Calculations on LaNiGe3 [Cmmm] with r²SCAN yield an enthalpy of formation of -0.63 eV atom⁻¹.
With r²SCAN, we obtain for Sr2NbO4 [I4/mmm] a bulk modulus B_0 of 141 GPa.
With r²SCAN, we obtain for a (3 0 1)-oriented surface of Pd8In [I4/mmm] a vacuum work function of 5.03 eV.
With r²SCAN, we obtain for the (211) surface of Nb3Ir [Pm-3n] a surface energy σ of 2.82 J m-2.
With r²SCAN, we obtain for a (0001)-oriented surface of MgAl10O16 [R3m] a surface energy σ of 1.29 J m-2.
Calculations on SrNiF4 [Cmc21] with r2SCAN+U yield a spin-spiral stabilization energy relative to the most stable collinear configuration of 0.0 meV per magnetic atom, an angular deviation δθ from collinearity for the nearest twisted spin pair in the magnetic spiral of 0.00 ° and a spin-spiral rotation angle per unit length of 0 ° per nm.
Calculations on CaLaMgSbO6 [Pc] (no spin) with r²SCAN yield a calculated band gap of 4.55 eV.
With r²SCAN, we obtain for Ag2MgSnS4 [P-42m] an enthalpy of formation of -0.65 eV atom⁻¹.
Calculations on Sc3CdN [Pm-3m] with r²SCAN yield a theoretical density of 4.91 g/cm^3, a decomposition energy (negative if stable) of -99 meV/atom, a cohesive energy (E_coh) of 4.71 eV atom⁻¹ and a density of states at the Fermi level of 0.16 per eV per atom.
With r²SCAN, we obtain for a (1 1 2)-oriented surface of Mn2AlSi [I4/mmm] a surface energy σ of 1.39 J m-2.
With the relaxation of a second structure type (r2SCAN+rVV10), we obtain for α-CuInSe2 a calculated Kohn–Sham gap of the α-NaFeO2-type polymorph of 0.00 eV.
With PBEsol+DMFT at 600 K, we obtain for CaMn3Ti4O12 [Im-3] a smaller of the magnetic-ion shares of the valence and conduction band edge states in DMFT, taken as 0 when no gap exists or a wide band sets it of 1 %.
Calculations on the (001) surface of K3Ga2As2 [Immm] with r²SCAN yield a vacuum work function of 1.55 eV.
With r2SCAN+rVV10, we obtain for Tl2HgGeTe4 [I-42m] an enthalpy of formation of -0.24 eV atom⁻¹.
Calculations on Mg3Ni [P42/mnm] with r²SCAN yield a modulus of elasticity in shear of 23 GPa and a Young's modulus of elasticity of 61 GPa.
With r²SCAN, we obtain for a (1 1 0)-oriented surface of Li2PtAl [F-43m] a vacuum work function of 3.87 eV.